At the rSCAN level, CaMg2Al2Se6 (P1, triclinic) shows a directionally averaged hole effective mass (harmonic mean) of 1.514 m_e.

At the MS-B86bl level, Lu3Pd6Ag2Au (C2/m) shows an electronic density of states near the Fermi level (within about 0.4 eV) of 0.302 states/eV per atom.

At the DFT (PBEsol) level, Cs2Rb2Au2HCl (P2/m, monoclinic) (remark: doubtful) shows a directionally averaged hole effective mass (harmonic mean) of 0.712 m_e.

According to DFT-LDA, BaNiZnBr6 (P312, trigonal) has a net spin moment of 0.2 μB per atom.